Simulation summary

[HSE06] tetragonal Ba₃Hf₂O₇ [I4/mmm, No. 139], F_O, 4e site (0, 0, 0.31): trap level E_t − E_v (1+/0) = 5.19 eV, trap depth E_c − E_t (1+/0) = 0.00 eV
[r²SCAN] cubic Co₂FeGa(110) slab [Fm-3m, No. 225], Co₂FeGa-terminated, with Co₂FeGa beneath: work function = 4.7 eV